Computed values

FeIr4Co3 (I4/mmm) by DFT (PBEsol) → average DOS within approximately ±0.4 eV of the Fermi level 1.301 states/eV per atom, spin polarization near the Fermi level 2.01 %, largest local magnetic moment (spin contribution) 2.025 μB
LiMoOsAl (F-43m) by v2-sregTM → average DOS within approximately ±0.4 eV of the Fermi level 0.209 states/eV per atom
Sn3GaPd4Y2 (C222, #21), platinum atom occupying a palladium lattice site (Pt_Pd) (site 2 of 3), substituted fraction x = 1/12 by DFT (r2SCAN) → average DOS within approximately ±0.4 eV of the Fermi level 0.472 states/eV per atom
ZnNb (P4/nmm, #129) by mBEEF → average DOS within approximately ±0.4 eV of the Fermi level 0.799 states/eV per atom
ReSn2NbSe8 (Cm, #8) by TASK → average DOS within approximately ±0.4 eV of the Fermi level 0.383 states/eV per atom
Rh3YB2 (P6/mmm, #191), carbon atom occupying a boron lattice site (C_B), substituted fraction x = 1/12 by r2SCAN+SOC → average DOS within approximately ±0.4 eV of the Fermi level 0.349 states/eV per atom
Co5W (P-62m, #189) by DFT (r2SCAN) → average DOS within approximately ±0.4 eV of the Fermi level 0.966 states/eV per atom, spin polarization near the Fermi level -36.80 %, largest local magnetic moment (spin contribution) 1.558 μB
NiTaP (Pnma, #62), neutral interstitial boron atom (B_i), supercell of 24 atoms by SOGGA → average DOS within approximately ±0.4 eV of the Fermi level 0.381 states/eV per atom
Sc5GeTe5 (P-1), Se substituting for Te (site 3 of 3), 1 in 15 by DFT (LDA) → average DOS within approximately ±0.4 eV of the Fermi level 0.317 states/eV per atom
B2 RuAl (Pm-3m), Be substituting for Al, 3.7% Be by rev-vdW-DF2 → average DOS within approximately ±0.4 eV of the Fermi level 0.784 states/eV per atom
Cu2Y2P3 (P-1, #2), neutral phosphorus vacancy defect (Vac_P) (4-fold site), supercell of 28 atoms by hybrid DFT (HSE06) → average DOS within approximately ±0.4 eV of the Fermi level 0.129 states/eV per atom
Ga2Mo2C (P6_3/mmc, #194), silicon atom occupying a gallium lattice site (Si_Ga), substituted fraction x = 1/16 by hybrid DFT (HSE06) → average DOS within approximately ±0.4 eV of the Fermi level 0.284 states/eV per atom
AlNiRuNb (F-43m, #216), iron atom occupying a ruthenium lattice site (Fe_Ru), substituted fraction x = 1/8 by DFT (PBEsol) → average DOS within approximately ±0.4 eV of the Fermi level 0.942 states/eV per atom, spin polarization near the Fermi level -0.25 %, total spin moment per cell 0.313 μB, largest local magnetic moment (spin contribution) 0.521 μB
Nb5B2As (Fmmm, #69) by AM05 → average DOS within approximately ±0.4 eV of the Fermi level 0.310 states/eV per atom
GaScY2N (P4/mmm, #123) by SCAN+rVV10 → average DOS within approximately ±0.4 eV of the Fermi level 0.446 states/eV per atom
Mg2CdY3Au2Ag (Amm2) by DFT (r2SCAN) → average DOS within approximately ±0.4 eV of the Fermi level 0.685 states/eV per atom, energy relative to the composition-weighted average of Mg3Y3Au2Ag and Cd3Y3Au2Ag in their P-62m forms -9.077 meV atom⁻¹
Al8Mn5 (R3m, #160), titanium atom occupying a manganese lattice site (Ti_Mn) (next to 8 Al and 4 Mn), substituted fraction x = 1/10 by DFT (PBEsol) → average DOS within approximately ±0.4 eV of the Fermi level 0.740 states/eV per atom, spin polarization near the Fermi level -7.77 %, total spin moment per cell 2.547 μB, largest local magnetic moment (spin contribution) 1.296 μB
Al4Ni3Ru3Nb2 (P1, #1), neutral niobium-on-ruthenium antisite defect (Nb_Ru) (site 1 of 3), supercell of 36 atoms by DFT (r2SCAN) → average DOS within approximately ±0.4 eV of the Fermi level 0.482 states/eV per atom
PbTl2NiO6 (C2, #5), neutral oxygen vacancy defect (Vac_O) (site 2 of 3), supercell of 30 atoms by SOGGA11 → average DOS within approximately ±0.4 eV of the Fermi level 0.290 states/eV per atom, spin polarization near the Fermi level -12.07 %, total spin moment per cell 2.007 μB, largest local magnetic moment (spin contribution) 1.492 μB
Ir3Ca5O12 (P-62m, #189) by r2SCAN+SOC → average DOS within approximately ±0.4 eV of the Fermi level 0.396 states/eV per atom
Ni2PdPtGe4 (Pm, #6) by DFT (PBEsol) → average DOS within approximately ±0.4 eV of the Fermi level 0.330 states/eV per atom
FeHf2Si2 (C2/m, #12), neutral interstitial helium atom (He_i), supercell of 30 atoms by DFT (r2SCAN) → average DOS within approximately ±0.4 eV of the Fermi level 0.489 states/eV per atom
Lu4NO3 (Pm-3m, #221) by AM05 → average DOS within approximately ±0.4 eV of the Fermi level 0.310 states/eV per atom
Sn3SiSe6O2 (C222) by DFT (r2SCAN) → average DOS within approximately ±0.4 eV of the Fermi level 0.219 states/eV per atom